Calculated properties

rock salt GaN
functional: DFT-LDA
remark: doubtful
mean high-frequency relative permittivity: 8.370
mean long-wavelength refractive index: 2.893
measured: GaN (P63mc): electronic permittivity 5.35; GaN (wurtzite, P63mc): refractive index 2.5 (298 K, near band gap energy)

tetragonal γ-LiAlO2(001), 7.8 Å thick
functional: DFT (PBEsol)
surface energy: 1.71 J/m2

wurtzite CdO (space group P63mc, No. 186), Al dopant on a Cd site (Al(Cd)), -1% biaxial strain in the (0001) plane, 1/18 doping
functional: DFT (PBEsol)
calculated energy separation between the highest filled and lowest empty states: 0.000 eV

zinc blende AlAs(110), 8.1 Å thick
functional: r2SCAN+rVV10
VBM depth below vacuum: 5.68 eV
measured: AlAs (F-43m): ionisation energy 6 eV